DFT results

r2SCAN-D4//ωB97X-D3(BJ) gives the gas-phase protolysis PtF6 + CH3CH(CH3)OH → Pt(CH3CH(CH3)O)F5 + HF (remark: the same calculation in ωB97M-V missed its lab check on activation energies; DFT didn't confirm the whole path; strong spin-orbit coupling is left out) a transition-state enthalpy at 298 K (relative to the separated reactants, triplet path, step 2 of 2) of -7.2 kJ/mol.

RPBE//rev-vdW-DF2 gives dissociation of adsorbed Al(CH$_3$CH(CH$_2$)CH$_3$)Cl into adsorbed Al(CH$_3$CH(CH$_2$)CH$_3$) and an adsorbed Cl atom on Al-terminated D023-ZrAl$_3$(110) an activation barrier from the adsorbed reactant of 0.12 eV.

DD-PBE0 on HSE06 geometries predicts that O$_{\mathrm{C}}$–O$_{\mathrm{C}}$ in cubic diamond (C) (charge -1, spin 1/2, about Cs symmetry, nucleus: O with 2 C at 1.38 Å, part of the defect, 2.04 Å from the atom with the most spin) has an isotropic ¹⁷O hyperfine coupling a of -150 MHz, an axial ¹⁷O hyperfine coupling b (A∥ = a + 2b) of -16.1 MHz, a quadrupole coupling eQVzz/h of ¹⁷O of -12.9 MHz and a net spin on the atom (in its Voronoi cell) of 0.098 electrons.

harmonic transition-state theory on RPBE//rev-vdW-DF2 gives the reaction Ni(CH2CHCH2)(Cp)* → Ni(CH2CCH2)(Cp)* + H* on Ni-terminated δ-Ni2Si(100) (axes b < a < c) precovered with 22.9 Ni per nm² (A = 1.05 nm²) (remark: the program warned about an electronic state; may be too fast, as any rise to the separated fragments isn't counted) a log10 of the reaction probability per collision from the gas (300 °C) of -0.1.

r2SCAN+rVV10 gives the reaction In-O + NH3 → In-NH2 + H-O of one molecule with one In-O bond in amorphous In2O3 (at one 2.1 Å bond picked for a low transition state, with the attacked In bonded to 5 O, and the leaving O to 4 In at angles of 109°, 122° and 123° to the bond, with the molecule beside it, before it reacts) (remark: a learned potential made the glass; other bonds change too) a Bader charge of the attacked In of 1.91 e, a Bader charge of the leaving O of -1.29 e, a Bader charge of the molecule's N of -1.43 e and a Bader charge of the transferred H of 0.50 e.

DFT-HSE06 predicts that Sc$_{\mathrm{Hf}}$–La$_{\mathrm{Hf}}$ in ordered Hf$_{0.5}$Zr$_{0.5}$O$_2$ (space group Pc, monoclinic) (polar orthorhombic phase, Hf and Zr in alternate (001) planes, charge -1, spin 1/2, about C1 symmetry, nucleus: Sc with 7 O at 2.06 to 2.31 Å, part of the defect, 2.1 Å from the atom with the most spin) (remark: this charge is never the stable one) has a net spin on the atom (in its Voronoi cell) of -0.011 electrons, a net s spin on the atom (in its PAW sphere) of -0.002 electrons, a net p spin on the atom (in its PAW sphere) of -0.002 electrons and a net d spin on the atom (in its PAW sphere) of -0.010 electrons.

LAK on r2SCAN geometries predicts that an O atom (bonded to 3 In and 1 Zn; 3.93 Å from the defect) at an O vacancy with one H 3.6 Å away (charge -1; as H on metal; the missing O was bonded to 1 In and 3 Zn; the metals nearest to the vacant site are In at 2.0 Å, Zn at 2.1 Å, In at 2.4 Å, In at 2.6 Å and Zn at 3.1 Å) in amorphous ternary oxide containing indium and zinc in a mole ratio of 1 to 1 (remark: such values missed their lab check; a learned potential made the glass; it may ionize in a larger cell; metals trap two of the electrons, and in HSE06 such forms are almost never as stable as charge +1) has a quadrupole coupling C_Q of ¹⁷O of -1.68 MHz.

DFT-r2SCAN predicts that a bismuth dopant on an aluminum site in AlTi2N (space group P63/mmc, #194) has a Bader charge of Bi of -1.35 e, a magnetic moment of Bi of 0 μB, a relaxation volume of 6.1 Å³, a shortest Bi-Ti distance of 2.85 Å and a shortest Bi-Al distance of 3.11 Å.